First-principles data

Q: What does DFT-PBEsol give for a (001)-oriented TiO₂/GeO₂ superlattice in the rutile structure (repeated bilayer of 3 and 1 cation planes, free of stress, Amm2, ideal rutile basis ordered so that a ≤ b) (remark: the same calculation in r2SCAN+rVV10 missed its lab check; the cell is polar, so this may be a frozen ferroelectric's response; undoped rutile TiO2 comes out much too soft)?
A: The soft TO mode frequency for E ∥ a is 152 cm^-1, the soft-mode frequency along the b axis is 152 cm^-1, the soft-mode frequency (E ∥ c) is 107 cm^-1, the soft-mode share of the a-axis lattice permittivity is 0.16, the relative weight of the soft mode in the phonon part of the permittivity (E ∥ b) is 0.16 and the relative weight of the soft mode in the phonon part of the permittivity (E ∥ c) is 0.67.

Task: estimate the r²SCAN+rVV10 on rescaled PBEsol geometries result for the A-type step on the (111) surface of NiSi₂ (fluorite-type, no reconstruction, one-trilayer-high step from the (112) vicinal surface, 8.8 Å wide terraces with full Si-Ni-Si termination, edge termination ranked third in stability by PBEsol at the midpoint of the chemical potential range, minimum coordination number 4 (on Ni), Si-deficient by 1 atom per period with respect to the crystal and its terraces) (remark: this method missed its lab check).
Answer: step-edge formation energy per repeat (Δμ at the centre of the window between the elemental limits) 1014 meV, step line energy at the midpoint of the chemical potential range bounded by the pure elements 266.7 meV/Å, E_step per period (Ni-rich, μ_Ni = μ of pure Ni) 742 meV and E_step per period (Si-rich, μ_Si = μ of pure Si) 1285 meV

Q: What does HSE06 ΔSCF on r²SCAN+rVV10 geometries give for an O atom (in C6H15O3Si; bonded to C and Si, and to Zn of the surface) of reacted Si(OEt)4 (split into C6H15O3Si (on O and Zn) and C2H5O (on Zn)) on bare non-crystalline InGaZnO₄ (areal coverage of 0.86 per square nanometer) (remark: its lab check passed, but had no case like this; one small patch, and a learned potential made the glass; other products may be lower)?
A: The O 1s core-level binding energy (CLBE, from the surface's pre-adsorption vacuum level, aligned to one measured peak) is 538.59 eV and the O 1s chemical shift referenced to the substrate's own O 1s line is 2.54 eV.

Q: What does DFT (r2SCAN) give for hexagonal MoP (remark: not checked against measurements)?
A: The fraction of the Fermi surface area on open sheets is 85 %, the closed hole pocket share of the Fermi surface area is 11 % and the fraction of the total Fermi surface area in closed electron pockets is 4 %.

Q: What does rev-vdW-DF2 give for the band of the O-H stretch of hydrogen-bonded OH bonded to two Al (one mode per cell) on amorphous Al₂O₃ with 7.2 OH/nm² (cell area 1.1 nm²) (remark: not checked against measurements; one small patch, and a learned potential made the glass)?
A: The IR intensity per cell with the field normal to the surface is 61 km/mol.

Q: What does ωB97X-D3(BJ) give for the gas-phase oxidative addition Ni(PF3)3 + SiH2Cl2 → Ni(SiH2Cl)Cl(PF3)3 (remark: a species has a lower, rearranged form)?
A: The d(Si–Cl) of the broken bond in the product is 4.44 Å, the MBO of the broken Si–Cl bond in the product is 0.04, the distance between the newly bonded Ni and Si atoms in the product is 2.22 Å, the Mayer bond order of the new Ni-Si bond in the product is 0.82, the distance between the newly bonded Ni and Cl atoms in the product is 2.23 Å and the Mayer bond order of the new Ni-Cl bond in the product is 0.79.

Q: What does transition-state theory on optB88-vdW//r²SCAN+rVV10 give for the reaction Ru(dmbd)(CO)3 → Ru(dmbd)(CO)2* + CO* (Ru(dmbd)(CO)3 = tricarbonyl(2,3-dimethylbutadiene)ruthenium) at a full inhibitor layer of butanethiol (bound by BuSH → C4H9S* + ½ H2; 6.1 per nm²), less one molecule per cell, on bare Cu(111) (1.48 nm² cell, gas at 10 Pa) (remark: not checked against measurements; a higher saddle may lie on the way; from a constrained structure, not a true saddle; the inhibitors move aside, over an unknown barrier; the top may be a constrained point on the way into the layer; with estimated vibrations)?
A: The E_a(from adsorbed state, 250 °C) in the Arrhenius rate law is 2.82 eV, the log10[k(250 °C)/s⁻¹] for the adsorbed precursor state reacting is -16.1, the decadic logarithm of the reverse reaction rate constant, k in s⁻¹, at 250 °C is 1.5 and the log10 of forward reaction events per site per second at 250 °C, disregarding the reverse reaction is -23.7.

Task: estimate the optB88-vdW//rev-vdW-DF2 result for SiBr₂Cl₂* → SiBr₂Cl* + Cl* on the Si-terminated (101̄1) surface of hexagonal MoSi₂ (remark: the same calculation in rev-vdW-DF2 missed its lab check).
Answer: activation energy (E_a) relative to the adsorbed reactant state 0.81 eV and E_a,app (from the gas-phase reactant) 0.19 eV

Q: What does DFT (r2SCAN) give for Al-doped Σ7 (213̄0)[0001] symmetric tilt grain boundary of hcp Ru (one solute per 0.61 nm² of GB, occupying the Ru site that is most compressed) (remark: this method missed its lab check)?
A: The energy change on moving the solute from a substitutional site in bulk Ru to the segregation site is -0.70 eV.

Task: estimate the r²SCAN+rVV10 result for antipolar o-HfO₂ (Pbca) containing 6.25% La and 6.25% Gd on a cation basis plus compensating V_O on 3.12% of the O sublattice (zero stress, one Hf₂₈La₂Gd₂O₆₂ special quasirandom structure (SQS)).
Answer: volume per cation site 34.21 Å3

Q: What does DFT (r2SCAN) give for an O atom (bonded to 2 In and 1 Ga; 3.56 Å from the defect) at interstitial H (charge -1; as a hydroxyl; nearest metals Zn at 2.5 Å, In at 2.7 Å, Ga at 2.8 Å, In at 2.8 Å and In at 3.0 Å) in amorphous In-Ga-Zn oxide (In:Ga:Zn = 1:3:2) (remark: such values missed their lab check; a learned potential made the glass; metals trap two of the electrons, and in HSE06 such forms are almost never as stable as charge +1; includes a lasting rearrangement of the glass)?
A: The NQCC C_Q for ¹⁷O is 5.84 MHz and the electric field gradient asymmetry parameter is 0.43.

Q: What does RPBE//rev-vdW-DF2 give for the reaction Ru(Me-amd)(CO)2* → Ru(Me-amd)(CO)* + CO* on Ru/Si-terminated CsCl-type RuSi(110) (Me-amd: N,N'-dimethylacetamidinate)?
A: The activation energy (E_a) relative to the adsorbed reactant state is 0.53 eV.

Q: What does LC-ωPBE-D3(BJ)/SMD//B3LYP-D4 give for the aqueous etch step in which HF₂⁻ breaks the Si-N bond of Si(OH)₂-NH in silicon nitride modeled as the ring cluster Si(OH)₂NH(SiH₂NH)₂ (3 additional explicit water molecules, 1 M etchant, associative mechanism) (remark: this method missed its lab check; ωB97M-V's Si-N barriers are far below those from measured etch rates)?
A: The Δ‡G at 25 °C (greatest increase from the reactants or any preceding local minimum) is 63.5 kJ/mol and the base-10 logarithm of the per-bond Eyring rate in s⁻¹ at 25 °C and an etchant concentration of 1 mol L⁻¹ is 1.7.

Task: estimate the DFT-PBEsol result for the bcc W(110) / Mo-terminated A15 Mo3Al(001) junction (stacking listed from the bottom, 14:4 coincidence supercell, up to 2.6% strain, close-packed rows aligned) (remark: the same calculation in r2SCAN missed its lab check; an idealized interface).
Answer: work of adhesion between lower W and upper Mo₃Al 5.12 J m-2

Task: estimate the HISS + transition-state theory with r²SCAN prefactors result for oxygen vacancy (V_O) in amorphous indium gallium oxide with In:Ga = 3:1 (N = 180 atoms, sample 8) (remark: a learned potential made the glass; not checked against measurements; the highest saddle's energy is only estimated; corrected for the glass's own relaxation).
Answer: E_a from an Arrhenius fit of the defect diffusivity over 100–400 °C, charge state +2 1.90 eV and log10 of the frequency factor D_0 for diffusion in cm²/s, charge +2, 100–400 °C 0.2

Q: What does DFT-PBEsol give for perovskite CaTiO3 with 2 La for Ca and 2 Al for Ti in 8 formula units (one quasi-random cell, stress-free, space group P1, pseudocubic axes a ≤ b ≤ c, single domain at 0 K and fixed strain) (remark: the same calculation in r2SCAN+rVV10 missed its lab check; the perovskite cell's tilts and polarity may come from its cation order; the cell is polar, so this may be a frozen ferroelectric's response; r2SCAN+rVV10 overestimates undoped CaTiO3's permittivity)?
A: The average static dielectric constant is 94.0, the static relative permittivity along the a axis is 99.6, the static dielectric tensor component ε_bb is 96.4 and the c-axis static κ is 86.0.

Task: estimate the PBEsol on rescaled r²SCAN geometries result for a freestanding 0.23-nm-thick (110)-oriented thin film of WSi₂ (I4/mmm) (number of atomic layers N = 1) (remark: this method missed its lab check on elements' work functions).
Answer: work function Φ 4.84 eV

Task: estimate the PBEsol at r²SCAN's lattice result for a complex of the nitrogen vacancy and magnesium substituting for silicon in beta-Si₃N₄ (Cs geometry, charge q = +1).
Answer: interatomic distance d_Mg–N from the defect Mg, averaged over 3 adjacent N atoms 1.928 Å

Task: estimate the hybrid DFT (HSE06) result for N on C's site in C (Fd-3m) (charge 0, spin 1/2, about C3v symmetry, nucleus: C with 4 C at 1.54 to 1.55 Å, 2.52 Å from the atom with the most spin, mean of 6 alike).
Answer: isotropic ¹³C hyperfine coupling constant 9.43 MHz, ¹³C anisotropic hyperfine parameter b (A∥ = a + 2b) 1.17 MHz, net spin within the atom's Voronoi cell 0.009 electrons, N_s↑ − N_s↓ in the atom's PAW sphere 0.001 electrons and p-projected spin magnetization within the atom's PAW sphere 0.005 electrons

Q: What does hybrid DFT (HSE06) give for Fe on Si's site in α-quartz SiO2 (P3221) (remark: this method missed its lab check)?
A: The q_max (stable charge states) is 1 e and the lowest stable defect charge state is -2 e.

Q: What does RPBE give for silicon substituting for nickel in Ni₂Al₃ (P3̄m1) (remark: not checked against measurements)?
A: The formation energy relative to the most stable Si site in the extreme Ni-rich limit, where a native defect has zero formation energy is 1.43 eV, the formation energy relative to the most stable Si site in the extreme Al-rich limit, where a native defect has zero formation energy is 0.00 eV and the E_f − E_f,min for Si sites at mid-range chemical potentials is 0.68 eV.

Task: estimate the HSE06 on r²SCAN+rVV10 geometries result for rock salt-type AlN:Mg,Mo (25% Mg, 8.33% Mo, relative to all cations) (zero stress, one Al₃₂Mg₁₂Mo₄N₄₈ special quasirandom structure (SQS)) (remark: not checked against measurements).
Answer: ΔE_v relative to wurtzite (anion alignment) -0.58 eV and conduction band minimum relative to that of the wurtzite phase, anion-aligned 0.03 eV

Task: estimate the rev-vdW-DF2 result for HF adsorbed on the Al/Co termination of CoAl(110).
Answer: length of the F–H bond in the adsorbed state 0.96 Å

Task: estimate the scalar-relativistic ωB97M-V result for a neutral C atom interacting with a neutral Y atom in vacuum (lowest potential curve found, separated-atom asymptote set to zero) (remark: not checked against measurements).
Answer: V(r = 0.125 Å) 10893.1 eV, V(r = 0.15 Å) 7857.2 eV, V(r = 0.2 Å) 4571.3 eV, V(r = 0.25 Å) 2965.9 eV, V(r = 0.3 Å) 2000.3 eV and V(r = 0.35 Å) 1374.2 eV